Calculations on an In atom (bonded to 6 O at 2.11 to 2.25 Å) in amorphous In-Ga-Zn-O (In:Ga:Zn = 3:1:1) (undefected host, quenched structure no. 8) with r2SCAN with semicore states (remark: such values missed their lab check, which had only other elements; a learned potential made the glass) yield a ¹¹⁵In quadrupolar coupling constant C_Q of -131 MHz.